r²SCAN predicts that VMo2 in Cmcm has a V 3d orbital occupancy per atom of 3.8, a centroid of the occupied V 3d PDOS (E_F = 0) of -1.68 eV, a Mo 4d orbital occupancy per atom of 5.3 and a centroid of the occupied Mo 4d PDOS (E_F = 0) of -2.56 eV. r²SCAN gives GaCoLa in P2₁/c a Ga 4s orbital occupancy per atom of 1.2, a centroid of the occupied Ga 4s PDOS (E_F = 0) of -6.42 eV, a Ga 4p orbital occupancy per atom of 2.2 and a centroid of the occupied Ga 4p PDOS (E_F = 0) of -2.10 eV. r²SCAN gives ordered Pt₃In₀.₅Ga₀.₅ in P4/mmm a Ga 4s orbital occupancy per atom of 1.3, a centroid of the occupied Ga 4s PDOS (E_F = 0) of -6.71 eV, a Ga 4p orbital occupancy per atom of 2.1 and a centroid of the occupied Ga 4p PDOS (E_F = 0) of -4.94 eV. r²SCAN gives Ca3HfPd4 in P4/mmm a Hf 5d orbital occupancy per atom of 2.9, a centroid of the occupied Hf 5d PDOS (E_F = 0) of -2.73 eV, a Pd 4d orbital occupancy per atom of 9.5 and a centroid of the occupied Pd 4d PDOS (E_F = 0) of -3.06 eV. r2SCAN+rVV10 gives brucite Mg(OH)2 in P-3m1 an O 2p orbital occupancy per atom of 5.3, a band center ε_2p − E_VBM of occupied O states of -2.24 eV, a H 1s orbital occupancy per atom of 0.3 and a band center ε_1s − E_VBM of occupied H states of -5.19 eV. r²SCAN predicts that LuRe2 in P63/mmc has a Lu 5d orbital occupancy per atom of 2.3, a centroid of the occupied Lu 5d PDOS (E_F = 0) of -2.48 eV, a Lu 4f orbital occupancy per atom of 14, a centroid of the occupied Lu 4f PDOS (E_F = 0) of -4.14 eV, a Re 5d orbital occupancy per atom of 5.9 and a centroid of the occupied Re 5d PDOS (E_F = 0) of -2.92 eV. r²SCAN predicts that Ni4Ge3Te in Pmm2 has a Te 5s orbital occupancy per atom of 1.8, a centroid of the occupied Te 5s PDOS (E_F = 0) of -12.78 eV, a Te 5p orbital occupancy per atom of 4.1 and a centroid of the occupied Te 5p PDOS (E_F = 0) of -4.94 eV. r²SCAN predicts that AgCo₂Y₃ in P4/mmm has an Y 4d orbital occupancy per atom of 2.3, a centroid of the occupied Y 4d PDOS (E_F = 0) of -1.73 eV, a Co 3d orbital occupancy per atom of 7.8, a centroid of the occupied Co 3d PDOS (E_F = 0) of -1.80 eV, an Ag 4d orbital occupancy per atom of 9.7 and a centroid of the occupied Ag 4d PDOS (E_F = 0) of -5.21 eV. r2SCAN+U+rVV10 gives MoOCl₃ (molybdenum trichloride oxide) in P2₁/c a Mo 4d orbital occupancy per atom of 3.8, a band center ε_4d − E_VBM of occupied Mo states of -4.01 eV, an O 2p orbital occupancy per atom of 4.3, a band center ε_2p − E_VBM of occupied O states of -3.99 eV, a Cl 3p orbital occupancy per atom of 5.3 and a band center ε_3p − E_VBM of occupied Cl states of -2.33 eV. r²SCAN gives Sn₂Ni₃Mg₂ in R3m a Ni 3d orbital occupancy per atom of 9.0, a centroid of the occupied Ni 3d PDOS (E_F = 0) of -1.94 eV, a Sn 5s orbital occupancy per atom of 1.6, a centroid of the occupied Sn 5s PDOS (E_F = 0) of -8.21 eV, a Sn 5p orbital occupancy per atom of 3.5 and a centroid of the occupied Sn 5p PDOS (E_F = 0) of -3.55 eV. r2SCAN+U gives maricite sodium iron(II) phosphate a Fe 3d orbital occupancy per atom of 6.2, a band center ε_3d − E_VBM of occupied Fe states of -3.25 eV, a P 3p orbital occupancy per atom of 1.1, a band center ε_3p − E_VBM of occupied P states of -6.61 eV, an O 2p orbital occupancy per atom of 5.1 and a band center ε_2p − E_VBM of occupied O states of -4.37 eV. r²SCAN predicts that GaIn₂Sc₉ in P4/mmm has a Ga 4s orbital occupancy per atom of 1.3, a centroid of the occupied Ga 4s PDOS (E_F = 0) of -6.35 eV, a Ga 4p orbital occupancy per atom of 2.9 and a centroid of the occupied Ga 4p PDOS (E_F = 0) of -1.88 eV. r2SCAN+rVV10 gives YBrCl2 in C2/m an Y 4d orbital occupancy per atom of 1.6, a Br 4p orbital occupancy per atom of 5.4, a band center ε_4p − E_VBM of occupied Br states of -0.82 eV, a Cl 3p orbital occupancy per atom of 5.4 and a band center ε_3p − E_VBM of occupied Cl states of -1.60 eV. r²SCAN gives RuMnSi₂ in P4/mmm a Mn 3d orbital occupancy per atom of 6.3, a centroid of the occupied Mn 3d PDOS (E_F = 0) of -1.86 eV, a Ru 4d orbital occupancy per atom of 7.6, a centroid of the occupied Ru 4d PDOS (E_F = 0) of -3.10 eV, a Si 3p orbital occupancy per atom of 2.7 and a centroid of the occupied Si 3p PDOS (E_F = 0) of -5.17 eV. r2SCAN+rVV10 predicts that NbKI₃Cl₃ in R3m has a K 3p orbital occupancy per atom of 6.0, a band center ε_3p − E_VBM of occupied K states of -13.45 eV, a Nb 4d orbital occupancy per atom of 3.6, an I 5p orbital occupancy per atom of 5.2, a band center ε_5p − E_VBM of occupied I states of -1.55 eV and a Cl 3p orbital occupancy per atom of 5.4. r2SCAN+rVV10 predicts that FeBa₂SbSe₅ in Pnma has a Ba 5p orbital occupancy per atom of 6.0, a band center ε_5p − E_VBM of occupied Ba states of -12.62 eV, a Fe 3d orbital occupancy per atom of 6.3, a band center ε_3d − E_VBM of occupied Fe states of -3.73 eV, a Sb 5s orbital occupancy per atom of 1.8 and a band center ε_5s − E_VBM of occupied Sb states of -8.38 eV. r²SCAN gives NbN in P-62m a Nb 4d orbital occupancy per atom of 3.5, a centroid of the occupied Nb 4d PDOS (E_F = 0) of -4.33 eV, a N 2p orbital occupancy per atom of 4.0 and a centroid of the occupied N 2p PDOS (E_F = 0) of -5.84 eV. r²SCAN gives AgCaBaF₇ in P2₁/c an Ag 4d orbital occupancy per atom of 8.9, a band center ε_4d − E_VBM of occupied Ag states of -3.54 eV, a Ba 5p orbital occupancy per atom of 5.9, a band center ε_5p − E_VBM of occupied Ba states of -9.08 eV, a F 2p orbital occupancy per atom of 5.7 and a band center ε_2p − E_VBM of occupied F states of -2.14 eV. r²SCAN gives Lu2PoO2 in I4/mmm an O 2p orbital occupancy per atom of 4.9 and a band center ε_2p − E_VBM of occupied O states of -5.11 eV. r²SCAN gives Ca2YPt4Ge3 in P-4m2 an Y 4d orbital occupancy per atom of 2.2, a centroid of the occupied Y 4d PDOS (E_F = 0) of -2.98 eV, a Pt 5d orbital occupancy per atom of 9.1, a centroid of the occupied Pt 5d PDOS (E_F = 0) of -3.74 eV, a Ge 4s orbital occupancy per atom of 1.5 and a centroid of the occupied Ge 4s PDOS (E_F = 0) of -9.27 eV. r²SCAN gives PbCH₅SBr₃ in Pm a S 3p orbital occupancy per atom of 3.8, a Br 4p orbital occupancy per atom of 5.5 and a band center ε_4p − E_VBM of occupied Br states of -2.03 eV. r2SCAN+U gives SrMnF6 in R-3 a Mn 3d orbital occupancy per atom of 4.6, a band center ε_3d − E_VBM of occupied Mn states of -3.22 eV, a F 2p orbital occupancy per atom of 5.6 and a band center ε_2p − E_VBM of occupied F states of -1.70 eV. r2SCAN+rVV10 predicts that Au₂AcRbSb₂ in P-3m1 has a Rb 4p orbital occupancy per atom of 6.0, a centroid of the occupied Rb 4p PDOS (E_F = 0) of -12.12 eV, an Ac 6d orbital occupancy per atom of 2.1, an Ac 5f orbital occupancy per atom of 0.5, a centroid of the occupied Ac 5f PDOS (E_F = 0) of -3.33 eV and an Au 5d orbital occupancy per atom of 9.6. r²SCAN predicts that AgIr₄La₆ in Cmcm has an Ag 4d orbital occupancy per atom of 9.8 and a centroid of the occupied Ag 4d PDOS (E_F = 0) of -5.08 eV. r2SCAN+rVV10 predicts that V₂TaHg₂S₆ in P-1 has a Hg 5d orbital occupancy per atom of 10, a centroid of the occupied Hg 5d PDOS (E_F = 0) of -6.33 eV, a Ta 5d orbital occupancy per atom of 3.6, a V 3d orbital occupancy per atom of 3.7, a centroid of the occupied V 3d PDOS (E_F = 0) of -2.45 eV and a S 3p orbital occupancy per atom of 4.6. r²SCAN gives InMn₃C in Pm-3m a C 2p orbital occupancy per atom of 3.7 and a centroid of the occupied C 2p PDOS (E_F = 0) of -4.56 eV. r²SCAN gives HoNaS₂ in R-3m a Ho 5d orbital occupancy per atom of 1.8, a S 3p orbital occupancy per atom of 4.9 and a band center ε_3p − E_VBM of occupied S states of -1.58 eV. r²SCAN gives Fe₄Y₃Si₄ in I-43m an Y 4d orbital occupancy per atom of 2.2, a centroid of the occupied Y 4d PDOS (E_F = 0) of -2.66 eV, a Fe 3d orbital occupancy per atom of 6.9, a centroid of the occupied Fe 3d PDOS (E_F = 0) of -2.27 eV, a Si 3p orbital occupancy per atom of 3.1 and a centroid of the occupied Si 3p PDOS (E_F = 0) of -3.11 eV. r²SCAN gives InZnAgTi in P4mm a Ti 3d orbital occupancy per atom of 3.1, a centroid of the occupied Ti 3d PDOS (E_F = 0) of -1.63 eV, an Ag 4d orbital occupancy per atom of 9.8, a centroid of the occupied Ag 4d PDOS (E_F = 0) of -5.35 eV, a Zn 3d orbital occupancy per atom of 10 and a centroid of the occupied Zn 3d PDOS (E_F = 0) of -7.57 eV. r²SCAN predicts that HfPt2Zn in Fm-3m has a Hf 5d orbital occupancy per atom of 3.1, a centroid of the occupied Hf 5d PDOS (E_F = 0) of -3.67 eV, a Pt 5d orbital occupancy per atom of 9.0, a centroid of the occupied Pt 5d PDOS (E_F = 0) of -3.86 eV, a Zn 3d orbital occupancy per atom of 10 and a centroid of the occupied Zn 3d PDOS (E_F = 0) of -7.59 eV. r2SCAN+U gives CoCu₂SeO₆ in C2/c a Cu 3d orbital occupancy per atom of 9.2, a band center ε_3d − E_VBM of occupied Cu states of -3.76 eV, a Co 3d orbital occupancy per atom of 7.2, a band center ε_3d − E_VBM of occupied Co states of -2.71 eV, a Se 4p orbital occupancy per atom of 1.5 and a band center ε_4p − E_VBM of occupied Se states of -7.07 eV. r2SCAN+rVV10 gives Ca2NiIr in R3m a Ni 3d orbital occupancy per atom of 8.9, a centroid of the occupied Ni 3d PDOS (E_F = 0) of -1.98 eV, an Ir 5d orbital occupancy per atom of 8.5 and a centroid of the occupied Ir 5d PDOS (E_F = 0) of -2.44 eV.